1. γ-CuTi-type TiAg(101) surface, 13.5 Å thick film: rMS-RPBEl work function 3.92 eV